Compound; Symmetry; System; measured; Functional; Remark; Result
cubic Rb₂TaNbO₆; Fm-3m, cubic; at 2.5 GPa; -; PET-OMAD-S (machine-learned potential); -; volume per atom 12.9 Å^3/atom
rhombohedral AgCu₃O₂; R-3m, rhombohedral; -; -; PBE+D3(BJ); doubtful: it includes the strain energy of another functional's geometry; E_form -0.23 eV atom⁻¹
trigonal Al₃SbAs₂; P3m1, trigonal; -4.5% biaxial strain in the (0001) plane, other dimensions held; -; GLLB-SC; -; electron effective mass m* 0.32 m_0
trigonal Ge₃Si; P3m1, trigonal; +3.6% uniaxial strain along [11-20]; -; PET-OMAD-S (machine-learned potential); -; "strain energy per atom 9.139 meV/atom; tension-positive uniaxial stress 3.574 GPa"
δ-AuSn; P6₃/mmc, hexagonal; -2% uniaxial strain along [11-20]; "unstrained AuSn (NiAs (B8) type, P63/mmc): a = 4.323, c = 5.523 Å (powder, X-ray diffraction); unstrained AuSn (δ, NiAs type, P63/mmc): density = 11.74 g/cm³"; r²SCAN; -; "length of lattice vector c 5.614 Å; ρ 11.41 g/cm³; average distance from each atom to its closest neighbor 2.841 Å; minimum distance from Au to its nearest neighbors 2.807 Å; distance from Au to its farthest first-shell neighbor 2.880 Å; average Poisson strain 0.871 %"
monoclinic SnPtS₂Se₂; P2/m, monoclinic; -; -; PBE+D3(BJ); doubtful: the gap is so narrow that the bands may be inverted; electron effective mass m* 0.61 m_0
tetragonal LaSc₂S₄Br; P4/mmm, tetragonal; -; -; GGA-PBEsol; -; electron effective mass m* 0.72 m_0
rhombohedral SrCa₃O₄; R-3m, rhombohedral; -; -; GGA-PBEsol; -; "unit-cell edge length a 3.439 Å; length of lattice vector c 33.77 Å; ρ 3.915 g/cm³; average distance from each atom to its closest neighbor 2.422 Å"
orthorhombic Hf₃TiC₄; Pmmm, orthorhombic; +1% biaxial strain in the (001) plane; -; PET-OMAD-S (machine-learned potential); -; "strain energy per atom 3.633 meV/atom; mean in-plane stress (negative in compression) 4.965 GPa"
orthorhombic AlB₅N₃P₃; Amm2, orthorhombic; -; -; r2SCAN+D3(BJ); -; average DOS within approximately ±0.4 eV of the Fermi level 0.279 states/eV per atom
tetragonal W₂Al; P4₂/mnm, tetragonal; +1% biaxial strain in the (110) plane, other dimensions held; -; GGA-PBE; -; "average distance from each atom to its closest neighbor 2.584 Å; minimum distance from W to its nearest neighbors 2.516 Å; distance from W to its farthest first-shell neighbor 3.197 Å"
orthorhombic LaNiGa₂; Cmmm, orthorhombic; +2.4% uniaxial strain along [010]; -; PET-OMat-S (machine-learned potential); -; volume per atom 20.2 Å^3/atom
PtPdSi; F-43m; on the lattice of PtNiSi; -; r²SCAN; -; "average DOS within approximately ±0.2 eV of the Fermi level 0.395 states/eV per atom; mean Fermi speed 7.074 10⁵ m/s"
Pt3PdGe2Si2; Pm; +1.5% biaxial strain in the (010) plane; -; r²SCAN; -; volume per atom 15.9 Å^3/atom
cubic CrRh₃; Pm-3m, cubic; -; -; r²SCAN; -; "average DOS within approximately ±0.2 eV of the Fermi level 1.018 states/eV per atom; mean Fermi speed 4.788 10⁵ m/s; spin polarization P close to the Fermi level 22.34 %; largest on-site spin moment 2.936 μ_B"
trigonal Bi₂AuAlSe₅; P3m1, trigonal; on the lattice of Y2AuAlSe5; -; LAK; doubtful; average DOS within approximately ±0.2 eV of the Fermi level 0.080 states/eV per atom